DFT results

- 4H-SiC (No. 186), defect pair of boron replacing carbon and vanadium replacing silicon, 4H polytype, charge -1, spin 1/2, on the quasi-cubic site of C and the quasi-cubic site of Si, about Cs symmetry, nucleus: C with 3 Si at 1.85 to 1.87 Å and 1 V at 1.97 Å, 1.97 Å from the atom with the most spin: DD-PBE0 on HSE06 geometries (remark: a mean over unlike nuclei or directions; sensitive to the k-mesh) ¹³C isotropic hyperfine parameter a_iso -17.0 MHz, anisotropic ¹³C HFC A_aniso (A∥ = A_iso + 2A_aniso) -0.85 MHz, Voronoi spin population of the atom -0.006 electrons
- cubic diamond (C), beryllium-vacancy complex (Be_C–V_C), charge +1, spin 1/2, about Cs symmetry, nucleus: C with 4 C at 1.53 to 1.56 Å, 5.97 Å from the atom with the most spin, mean of 2 alike: DD-PBE0 on HSE06 geometries (remark: may not be the lowest state of this charge) ¹³C isotropic hyperfine parameter a_iso 12.2 MHz, anisotropic ¹³C HFC A_aniso (A∥ = A_iso + 2A_aniso) 2.39 MHz, Voronoi spin population of the atom 0.018 electrons